Simulation summary

Compound  Symmetry  Theory  Result
hexagonal GaPt2Mg4Si  No. 187  DFT (r2SCAN)  platinum 5d density of states at the Fermi energy per eV per platinum atom 0.11; gallium 4s density of states at the Fermi energy per eV per gallium atom 0.041; gallium 4p density of states at the Fermi energy per eV per gallium atom 0.30; silicon 3p density of states at the Fermi energy per eV per silicon atom 0.28
trigonal Ir2Co  No. 164  DFT (r2SCAN)  cobalt 3d density of states at the Fermi energy per eV per cobalt atom 1.25; iridium 5d density of states at the Fermi energy per eV per iridium atom 0.88
tetragonal Sn6Co4La  No. 121  DFT (r2SCAN)  lanthanum 5d density of states at the Fermi energy per eV per lanthanum atom 0.36; lanthanum 4f density of states at the Fermi energy per eV per lanthanum atom 0.069; cobalt 3d density of states at the Fermi energy per eV per cobalt atom 0.81; tin 5s density of states at the Fermi energy per eV per tin atom 0.034; tin 5p density of states at the Fermi energy per eV per tin atom 0.20
orthorhombic Pt5PdMg4  No. 47  DFT (r2SCAN)  palladium 4d density of states at the Fermi energy per eV per palladium atom 0.77; platinum 5d density of states at the Fermi energy per eV per platinum atom 0.33
hexagonal InNb4GeC2  No. 187  DFT (r2SCAN)  niobium 4d density of states at the Fermi energy per eV per niobium atom 0.62; indium 5s density of states at the Fermi energy per eV per indium atom 0.031; indium 5p density of states at the Fermi energy per eV per indium atom 0.16; germanium 4s density of states at the Fermi energy per eV per germanium atom 0.029; germanium 4p density of states at the Fermi energy per eV per germanium atom 0.32; carbon 2p density of states at the Fermi energy per eV per carbon atom 0.089
orthorhombic Sn8NiY4  No. 25  DFT (r2SCAN)  yttrium 4d density of states at the Fermi energy per eV per yttrium atom 0.42; nickel 3d density of states at the Fermi energy per eV per nickel atom 0.34; tin 5s density of states at the Fermi energy per eV per tin atom 0.031; tin 5p density of states at the Fermi energy per eV per tin atom 0.23
orthorhombic NiFe2Ge2  No. 51  DFT (r2SCAN)  iron 3d density of states at the Fermi energy per eV per iron atom 0.93; nickel 3d density of states at the Fermi energy per eV per nickel atom 0.80; germanium 4s density of states at the Fermi energy per eV per germanium atom 0.040; germanium 4p density of states at the Fermi energy per eV per germanium atom 0.27
hexagonal CoLa3  No. 193  DFT (r2SCAN)  lanthanum 5d density of states at the Fermi energy per eV per lanthanum atom 1.14; lanthanum 4f density of states at the Fermi energy per eV per lanthanum atom 0.13; cobalt 3d density of states at the Fermi energy per eV per cobalt atom 0.46
Ti2MoC3  Pnma  DFT (r2SCAN)  titanium 3d density of states at the Fermi energy per eV per titanium atom 0.33; molybdenum 4d density of states at the Fermi energy per eV per molybdenum atom 0.59; carbon 2p density of states at the Fermi energy per eV per carbon atom 0.13
cubic InCu2Nd  No. 225  DFT (r2SCAN)  neodymium 5d density of states at the Fermi energy per eV per neodymium atom 0.58; copper 3d density of states at the Fermi energy per eV per copper atom 0.086; indium 5s density of states at the Fermi energy per eV per indium atom 0.011; indium 5p density of states at the Fermi energy per eV per indium atom 0.38
TiTaMnRu  F-43m  DFT (r2SCAN)  titanium 3d density of states at the Fermi energy per eV per titanium atom 0.23; tantalum 5d density of states at the Fermi energy per eV per tantalum atom 0.15; manganese 3d density of states at the Fermi energy per eV per manganese atom 0.25; ruthenium 4d density of states at the Fermi energy per eV per ruthenium atom 0.089
VNi4Ga  C2/m  DFT (r2SCAN)  vanadium 3d density of states at the Fermi energy per eV per vanadium atom 0.90; nickel 3d density of states at the Fermi energy per eV per nickel atom 0.53; gallium 4s density of states at the Fermi energy per eV per gallium atom 0.086; gallium 4p density of states at the Fermi energy per eV per gallium atom 0.18
tetragonal IrMgCaGe2  No. 119  DFT (r2SCAN)  calcium 3d density of states at the Fermi energy per eV per calcium atom 0.48; iridium 5d density of states at the Fermi energy per eV per iridium atom 1.00; germanium 4s density of states at the Fermi energy per eV per germanium atom 0.045; germanium 4p density of states at the Fermi energy per eV per germanium atom 0.52
Sr2ZrPt7Ge3  I-4m2  DFT (r2SCAN)  strontium 4d density of states at the Fermi energy per eV per strontium atom 0.26; zirconium 4d density of states at the Fermi energy per eV per zirconium atom 0.22; platinum 5d density of states at the Fermi energy per eV per platinum atom 0.29; germanium 4s density of states at the Fermi energy per eV per germanium atom 0.036; germanium 4p density of states at the Fermi energy per eV per germanium atom 0.48
Pd5Se8  F-43m  DFT (r2SCAN)  palladium 4d density of states at the Fermi energy per eV per palladium atom 0.19; selenium 4p density of states at the Fermi energy per eV per selenium atom 0.36
Mg5Zn3  Cmmm  DFT (r2SCAN)  zinc 3d density of states at the Fermi energy per eV per zinc atom 0.004
orthorhombic Mo2W5Ta  No. 55  DFT (r2SCAN)  tantalum 5d density of states at the Fermi energy per eV per tantalum atom 0.24; tungsten 5d density of states at the Fermi energy per eV per tungsten atom 0.30; molybdenum 4d density of states at the Fermi energy per eV per molybdenum atom 0.39
monoclinic KN2H6S  No. 15  r2SCAN+rVV10  nitrogen 2p density of states at the Fermi energy per eV per nitrogen atom 0.00; hydrogen 1s density of states at the Fermi energy per eV per hydrogen atom 0.00; sulfur 3p density of states at the Fermi energy per eV per sulfur atom 0.00
hexagonal ordered TiPdGa0.5Al0.5  No. 187  DFT (r2SCAN)  titanium 3d density of states at the Fermi energy per eV per titanium atom 0.94; palladium 4d density of states at the Fermi energy per eV per palladium atom 0.19; gallium 4s density of states at the Fermi energy per eV per gallium atom 0.027; gallium 4p density of states at the Fermi energy per eV per gallium atom 0.26; aluminum 3p density of states at the Fermi energy per eV per aluminum atom 0.31
orthorhombic PdNiV  No. 44  DFT (r2SCAN)  vanadium 3d density of states at the Fermi energy per eV per vanadium atom 0.95; nickel 3d density of states at the Fermi energy per eV per nickel atom 0.50; palladium 4d density of states at the Fermi energy per eV per palladium atom 0.20
monoclinic Pd3SbP  No. 14  DFT (r2SCAN)  palladium 4d density of states at the Fermi energy per eV per palladium atom 0.21; antimony 5s density of states at the Fermi energy per eV per antimony atom 0.085; antimony 5p density of states at the Fermi energy per eV per antimony atom 0.34; phosphorus 3p density of states at the Fermi energy per eV per phosphorus atom 0.30
orthorhombic In2Rh2La5  No. 64  DFT (r2SCAN)  lanthanum 5d density of states at the Fermi energy per eV per lanthanum atom 0.71; lanthanum 4f density of states at the Fermi energy per eV per lanthanum atom 0.087; rhodium 4d density of states at the Fermi energy per eV per rhodium atom 0.22; indium 5s density of states at the Fermi energy per eV per indium atom 0.046; indium 5p density of states at the Fermi energy per eV per indium atom 0.60
tetragonal Au3Cs5F  No. 140  DFT (r2SCAN)  gold 5d density of states at the Fermi energy per eV per gold atom 0.007; fluorine 2p density of states at the Fermi energy per eV per fluorine atom 0.020
ScRuGe2  Pbam  DFT (r2SCAN)  scandium 3d density of states at the Fermi energy per eV per scandium atom 0.49; ruthenium 4d density of states at the Fermi energy per eV per ruthenium atom 0.71; germanium 4s density of states at the Fermi energy per eV per germanium atom 0.025; germanium 4p density of states at the Fermi energy per eV per germanium atom 0.21